Formula & Space group & Theory & Electron band mass [m_0] \\
\hline
Ag2FeCrO4 & P-3m1 & r2SCAN+U & 0.88 \\
SrCrF5 (strontium chromium fluoride) & #14 & r2SCAN+U & 2.50 \\
BaPdZrS3 & P21/m & HSE06+SOC & 0.46 \\
Tb3Ga5O12 (terbium gallium oxide) & #230 & r2SCAN meta-GGA & 0.34 \\
Li3CeY2Se6 & C2/m & r2SCAN meta-GGA & 0.63 \\
Ga2VCl8 (gallium vanadium chloride) & #15 & r2SCAN+U+rVV10 & 0.66 \\
FHo4Na5O16Si4 & #82 & r2SCAN meta-GGA & 0.51 \\
Na3NpSb2Se6 & #12 & r2SCAN+rVV10 & 0.70 \\